Computed values

## ordered Ga0.75Al0.25N (P-43m), neutral Al vacancy, 32 atoms per supercell
WC results
total spin moment per cell: 3 Bohr magnetons
highest spin magnetic moment among all atomic sites: 0.612 Bohr magnetons

## Cd2MgS4Zn (P3m1), neutral Zn vacancy, 32 atoms per supercell
DFT-PBE results
remark: doubtful: the moment doesn't fit the electron count, so bands are partly filled on this k-mesh
total spin moment per cell: 0.603 Bohr magnetons
highest spin magnetic moment among all atomic sites: 0.184 Bohr magnetons

## 2H graphite (carbon), neutral H at an interstitial site, 48 atoms per supercell
SCC-DFTB+LJ (tight binding) results
remark: doubtful
total spin moment per cell: 0.455 Bohr magnetons
highest spin magnetic moment among all atomic sites: 0.069 Bohr magnetons

## lithium chromium oxide (LiCrO2) (C2/m), neutral Cr-on-Li antisite defect, 32 atoms per supercell
WC results
remark: doubtful: the moment doesn't fit the electron count, so bands are partly filled on this k-mesh
total spin moment per cell: 4.142 Bohr magnetons
highest spin magnetic moment among all atomic sites: 3.546 Bohr magnetons

## Cr2O3 (R-3c), neutral H interstitial, 40-atom cell
r²SCAN+rVV10 results
total spin moment per cell: 1 Bohr magnetons
highest spin magnetic moment among all atomic sites: 3.267 Bohr magnetons

## potassium phosphide (K3P) (P6_3/mmc), neutral P vacancy, 24 atoms per supercell
SCAN results
remark: doubtful
total spin moment per cell: 1 Bohr magnetons

## silica (SiO2) (C2), neutral Si vacancy (site 1 of 3), 24 atoms per supercell
DFT-PBEsol results
total spin moment per cell: 2 Bohr magnetons
highest spin magnetic moment among all atomic sites: 0.609 Bohr magnetons

## ScBiFe2O6 (R3), Al substituting for Fe (3-fold site), 1 in 8
DFT-PBE results
total spin moment per cell: 5 Bohr magnetons
highest spin magnetic moment among all atomic sites: 3.779 Bohr magnetons

## ordered Sc0.5In0.5N (Pm), neutral Sc vacancy (site 2 of 3), 24 atoms per supercell
DFT-PBEsol results
remark: doubtful: it relaxed to a cell whose proportions differ from the given one's by over 8%
total spin moment per cell: 1.908 Bohr magnetons
highest spin magnetic moment among all atomic sites: 0.278 Bohr magnetons

## InS, neutral In vacancy in a sheet, 36-atom cell
DFT-HSE06 results
remark: doubtful
total spin moment per cell: 1 Bohr magnetons

## θ-Al2O3 (C2/m), neutral Al vacancy (6-fold site), 30-atom cell
DFT-PBEsol results
total spin moment per cell: 3 Bohr magnetons
highest spin magnetic moment among all atomic sites: 0.428 Bohr magnetons

## ordered In0.8Ga0.2As (R3m), neutral As vacancy (site 1 of 5), 30 atoms per supercell
DFT-PBEsol results
remark: doubtful: the moment doesn't fit the electron count, so bands are partly filled on this k-mesh
total spin moment per cell: 0.603 Bohr magnetons
highest spin magnetic moment among all atomic sites: 0.056 Bohr magnetons